Calculated properties

At the N12 level, a Ti_Ga center in orthorhombic silver cadmium gallium sulfide (AgCd₂GaS₄) [Pmn2₁, No. 31] (sublattice concentration 1/4) shows a theoretical gap between the highest occupied and lowest unoccupied levels of 0.000 eV. According to MS-B86bl, the (001) surface plane of tetragonal intermetallic TiAl [I4₁/amd, No. 141] (10.9 Å thick film) has a mean density of states in a window of roughly ±0.2 eV centred on EF of 0.694 states/eV per atom. At the optB88-vdW level, a neutral V_Pt center (next to 12 Mo) in monoclinic intermetallic WMo₈Pt₃ [P2/m, No. 10] (24-atom supercell, referenced to the pure elements) (remark: doubtful: it includes the strain energy of another functional's geometry) shows a formation energy E_f of 3.74 eV. At the r²SCAN+SOC level, the (101̄0) surface plane of trigonal palladium fluoride (PdF₃) [P321, No. 150] (15.6 Å thick film) shows a work function φ of 8.10 eV. According to BEEF-vdW, a thin (010)-oriented layer of intermetallic BaAg (approx. thickness 10 Å, Au instead of the outermost Ag) has a work function φ of 2.76 eV. At the HSE level, a neutral Cs vacancy (site 1 of 2) in CsFeF4 [P4/nmm] (24-atom cell) (remark: not the ground state) shows a theoretical width of the largest electronic gap close to EF of 2.576 eV, a theoretical gap between the highest occupied and lowest unoccupied levels of 0.000 eV, a total spin magnetic moment of the cell of 19 μ_B and a maximum site-projected spin moment of 3.872 μ_B. According to GGA-PBEsol, a neutral V_Sr center in tetragonal intermetallic Sr₂Pt₃PdAl₄ [P4̄m2, No. 115] (30-atom supercell, referenced to the pure elements) has a formation energy E_f of 3.24 eV. According to HISS, the (110) surface plane of cubic AgAt [F4̄3m, No. 216] (7.0 Å thick film) has a conduction band minimum below the vacuum level of 3.61 eV.